{"compound": "Cs2OsZnC6N6", "space_group": "Fm-3m", "method": "DD-r²SCANH", "calculated E_g^dir [eV]": 7.258, "median ħω of optical transitions [eV]": 11.43}